1. the reaction CH3CH2I* → C2H5* + I* on Mo(110) precovered with 2.9 (CH3)3CN per nm², 1.75 nm² cell: harmonic transition-state theory on rev-vdW-DF2 (remark: this method missed its lab check on clean surfaces' barriers; any barrier to entering the layer is left out) log10 of the reactive uptake coefficient at 300 °C, excluding site blocking by the layer 0.0
2. the reaction HCOOH* → HCO* + OH* on Ru(10-15) precovered with 1.2 dmpd per nm², 1.69 nm² cell, dmpd: 2,4-dimethylpentadienyl: harmonic transition-state theory on optB88-vdW//rev-vdW-DF2 (remark: the same calculation in rev-vdW-DF2 missed its lab check on clean surfaces' barriers; any barrier to entering the layer is left out) log10 of the reactive uptake coefficient at 300 °C, excluding site blocking by the layer 0.0